[r2SCAN ΔSCF on r2SCAN+rVV10 geometries] bare C54-TiSi2(001), surface Ti atom (bonded to H and 7 Si, and to Si of the adsorbate; 0.1 Å above the adsorbate-free surface's top heavy atom) beside intact adsorbed SiH4, coverage 0.64 per nm² (remark: its lab check passed, but had no case like this; the thin slab distorts; the surface is metastable, as it has a lower form): core-level Ti 2p3/2 binding-energy shift (relative to the substrate's own line) = 0.54 eV, initial-state part of the Ti 2p3/2 shift (relative to the substrate's own line) = 0.78 eV, final-state (screening) part of the Ti 2p3/2 shift (relative to the substrate's own line) = -0.24 eV
[RPBE ΔSCF on r2SCAN+rVV10 geometries] bare TiN(100) surface, surface Ti atom (bonded to 5 N, and to N of the adsorbate; 0.2 Å above the adsorbate-free surface's top heavy atom) beside the adsorbed product of the step Hf(NEtMe)4 → Hf(NEtMe)3* + NEtMe*, coverage 0.86 × 10¹⁴ cm⁻² (remark: its lab check passed, but had no case like this; the product may have lower forms): core-level Ti 2p3/2 binding-energy shift (relative to the substrate's own line) = 0.44 eV